Task: estimate the SevenNet-0 (machine-learned potential) result for Sc₆IrCo₅ (Cmmm).
Answer: Voigt–Reuss–Hill shear modulus 39.30 GPa, Young's modulus E in the Hill approximation 108.4 GPa, polycrystalline Poisson's ratio ν (Hill average) 0.379, polycrystalline longitudinal sound velocity 5.469 km s⁻¹, polycrystalline transverse sound velocity 2.418 km s⁻¹ and θD from the mean sound velocity 325.4 K

Task: estimate the MACE-MPA-0 (machine-learned potential) result for Tl₆AlGaPtO₈ (F4̄3m).
Answer: Voigt–Reuss–Hill shear modulus 21.75 GPa, Young's modulus E in the Hill approximation 59.59 GPa, elastic constant C11 124.0 GPa, elastic constant C12 52.26 GPa, elastic constant C44 15.38 GPa and polycrystalline Poisson's ratio ν (Hill average) 0.370

Task: estimate the SevenNet-l3i5 (machine-learned potential) result for TiNi₃Al₅ (Imm2).
Answer: Voigt–Reuss–Hill shear modulus 26.00 GPa, Young's modulus E in the Hill approximation 71.92 GPa, polycrystalline Poisson's ratio ν (Hill average) 0.383, polycrystalline longitudinal sound velocity 5.663 km s⁻¹, polycrystalline transverse sound velocity 2.467 km s⁻¹ and θD from the mean sound velocity 332.7 K

Q: What does MACE-MPA-0 (machine-learned potential) give for In2Al5P5As2 (R3m)?
A: The Voigt–Reuss–Hill shear modulus is 36.23 GPa, the Young's modulus E in the Hill approximation is 94.84 GPa, the elastic constant C11 is 141.7 GPa, the elastic constant C12 is 59.08 GPa, the elastic constant C13 is 48.46 GPa and the elastic constant C33 is 149.0 GPa.

Task: estimate the PET-MAD-S 1.6 (machine-learned potential) result for VMoP₂ (P6̄m2).
Answer: Voigt–Reuss–Hill shear modulus 144.2 GPa, Young's modulus E in the Hill approximation 344.3 GPa, ω_max(Γ) of the simulation cell 444.2 cm⁻¹, energy relative to the P63/mmc ordering 27.59 meV per atom, polycrystalline Poisson's ratio ν (Hill average) 0.194 and polycrystalline longitudinal sound velocity 7.781 km s⁻¹

Task: estimate the MACE-MPA-0 (machine-learned potential) result for ordered TiIn₀.₅Al₀.₅ (P4/mmm).
Answer: Voigt–Reuss–Hill shear modulus 65.46 GPa, Young's modulus E in the Hill approximation 163.9 GPa, elastic constant C11 198.3 GPa, elastic constant C12 45.83 GPa, elastic constant C13 85.30 GPa and elastic constant C33 161.5 GPa

Task: estimate the PET-OMAD-S (machine-learned potential) result for Cu₂SiSe₃ (Cm) (Cm configuration, 50% heteroatomic pairs).
Answer: Voigt–Reuss–Hill shear modulus 18.59 GPa, Young's modulus E in the Hill approximation 51.12 GPa, ω_max(Γ) of the simulation cell 417.1 cm⁻¹, energy relative to the Imm2 ordering 87.11 meV per atom, polycrystalline Poisson's ratio ν (Hill average) 0.375 and polycrystalline longitudinal sound velocity 4.192 km s⁻¹

Q: What does DFT (PBEsol) give for B2AsN (R3m) (remark: doubtful: the cell is unstable against strain in DFT)?
A: The Voigt–Reuss–Hill shear modulus is 82.88 GPa, the Young's modulus E in the Hill approximation is 217.2 GPa, the elastic constant C11 is 261.4 GPa, the elastic constant C12 is 170.1 GPa, the elastic constant C13 is 88.26 GPa and the elastic constant C33 is 529.2 GPa.

Q: What does PET-OMat-S (machine-learned potential) give for MgTa2O6 (Cmmm)?
A: The Voigt–Reuss–Hill shear modulus is 88.44 GPa, the Young's modulus E in the Hill approximation is 227.3 GPa, the polycrystalline Poisson's ratio ν (Hill average) is 0.285, the polycrystalline longitudinal sound velocity is 6.250 km s⁻¹, the polycrystalline transverse sound velocity is 3.426 km s⁻¹ and the θD from the mean sound velocity is 499.4 K.

Task: estimate the r2SCAN+rVV10 result for antimony triiodide (SbI₃) (P3̄1m).
Answer: Voigt–Reuss–Hill shear modulus 6.79 GPa, Young's modulus E in the Hill approximation 17.18 GPa, elastic constant C11 29.50 GPa, elastic constant C12 8.74 GPa and elastic constant C13 4.60 GPa

Q: What does PET-OMat-S (machine-learned potential) give for YPdP (P-6m2)?
A: The Voigt–Reuss–Hill shear modulus is 49.97 GPa, the Young's modulus E in the Hill approximation is 130.9 GPa, the elastic constant C11 is 215.8 GPa, the elastic constant C12 is 127.8 GPa, the elastic constant C13 is 59.80 GPa and the elastic constant C33 is 150.1 GPa.

Q: What does PET-MAD-S 1.6 (machine-learned potential) give for ordered RbCdP₀.₅As₀.₅ (P3m1)?
A: The Voigt–Reuss–Hill shear modulus is 12.03 GPa, the Young's modulus E in the Hill approximation is 31.42 GPa, the elastic constant C11 is 69.06 GPa, the elastic constant C12 is 22.41 GPa, the elastic constant C13 is 6.89 GPa and the elastic constant C33 is 43.80 GPa.

Task: estimate the MACE-MPA-0 (machine-learned potential) result for Mg₇SnO₈ (R3̄m).
Answer: Voigt–Reuss–Hill shear modulus 61.97 GPa, Young's modulus E in the Hill approximation 162.2 GPa, elastic constant C11 270.9 GPa, elastic constant C12 86.53 GPa, elastic constant C13 64.19 GPa and elastic constant C33 300.7 GPa

Q: What does PET-OMat-S (machine-learned potential) give for Ni₃GeSi₂ (Pmm2) (remark: doubtful)?
A: The Voigt–Reuss–Hill shear modulus is 47.79 GPa, the Young's modulus E in the Hill approximation is 130.3 GPa, the polycrystalline Poisson's ratio ν (Hill average) is 0.364, the polycrystalline longitudinal sound velocity is 5.662 km s⁻¹, the polycrystalline transverse sound velocity is 2.621 km s⁻¹ and the θD from the mean sound velocity is 382.6 K.

Q: What does PET-OMAD-S (machine-learned potential) give for HfZr₂Pt₄Bi₄ (I4̄2m)?
A: The Voigt–Reuss–Hill shear modulus is 37.40 GPa, the Young's modulus E in the Hill approximation is 100.2 GPa, the elastic constant C11 is 146.1 GPa, the elastic constant C12 is 82.30 GPa, the elastic constant C13 is 85.38 GPa and the elastic constant C33 is 141.4 GPa.

Task: estimate the PET-OMat-S (machine-learned potential) result for TaTi₂W₃Al₂ (C2).
Answer: Voigt–Reuss–Hill shear modulus 71.69 GPa, Young's modulus E in the Hill approximation 189.5 GPa, polycrystalline Poisson's ratio ν (Hill average) 0.321, polycrystalline longitudinal sound velocity 4.907 km s⁻¹, polycrystalline transverse sound velocity 2.518 km s⁻¹ and θD from the mean sound velocity 331.9 K

Q: What does MACE-MPA-0 (machine-learned potential) give for Ni₂Cu₃Au₃ (P2/m)?
A: The Voigt–Reuss–Hill shear modulus is 38.84 GPa, the Young's modulus E in the Hill approximation is 106.7 GPa, the polycrystalline Poisson's ratio ν (Hill average) is 0.373, the polycrystalline longitudinal sound velocity is 3.830 km s⁻¹, the polycrystalline transverse sound velocity is 1.723 km s⁻¹ and the θD from the mean sound velocity is 238.6 K.

Q: What does SevenNet-l3i5+D3(BJ) (machine-learned potential) give for K₂Cu₂TiSe₄ (C222)?
A: The Voigt–Reuss–Hill shear modulus is 15.26 GPa, the Young's modulus E in the Hill approximation is 39.71 GPa, the polycrystalline Poisson's ratio ν (Hill average) is 0.301, the polycrystalline longitudinal sound velocity is 3.443 km s⁻¹, the polycrystalline transverse sound velocity is 1.836 km s⁻¹ and the θD from the mean sound velocity is 214.1 K.

Q: What does MACE-MPA-0+D3(BJ) (machine-learned potential) give for C₂H₈Cl₂N₄Te₂Zn (P1̄)?
A: The Voigt–Reuss–Hill shear modulus is 5.37 GPa, the Young's modulus E in the Hill approximation is 14.12 GPa and the polycrystalline Poisson's ratio ν (Hill average) is 0.315.

Q: What does MACE-MPA-0 (machine-learned potential) give for CrAg₅P (P4/mmm) (remark: not the ground state)?
A: The Voigt–Reuss–Hill shear modulus is 25.79 GPa, the Young's modulus E in the Hill approximation is 69.53 GPa, the elastic constant C11 is 103.6 GPa, the elastic constant C12 is 55.81 GPa, the elastic constant C13 is 65.84 GPa and the elastic constant C33 is 107.0 GPa.

Task: estimate the SevenNet-l3i5 (machine-learned potential) result for Rb₂TiBr₅ (P4/mmm).
Answer: Voigt–Reuss–Hill shear modulus 2.80 GPa, Young's modulus E in the Hill approximation 7.66 GPa, elastic constant C11 17.77 GPa, elastic constant C12 2.09 GPa, elastic constant C13 5.39 GPa and elastic constant C33 31.15 GPa

Q: What does SevenNet-0 (machine-learned potential) give for WCo₂Ni (P4/mmm)?
A: The Voigt–Reuss–Hill shear modulus is 88.12 GPa, the Young's modulus E in the Hill approximation is 237.8 GPa, the elastic constant C11 is 342.0 GPa, the elastic constant C12 is 210.3 GPa, the elastic constant C13 is 228.4 GPa and the elastic constant C33 is 350.1 GPa.

Task: estimate the MACE-MPA-0 (machine-learned potential) result for Ca₂NiCd₃Ga₄ (P4̄m2).
Answer: Voigt–Reuss–Hill shear modulus 8.58 GPa, Young's modulus E in the Hill approximation 24.23 GPa, elastic constant C11 58.86 GPa, elastic constant C12 33.42 GPa, elastic constant C13 41.06 GPa and elastic constant C33 71.79 GPa

Q: What does EAM (force field) give for W7Ni (Im-3m)?
A: The Voigt–Reuss–Hill shear modulus is 140.7 GPa, the Young's modulus E in the Hill approximation is 359.3 GPa, the elastic constant C11 is 438.7 GPa, the elastic constant C12 is 183.1 GPa, the elastic constant C44 is 150.0 GPa and the polycrystalline Poisson's ratio ν (Hill average) is 0.277.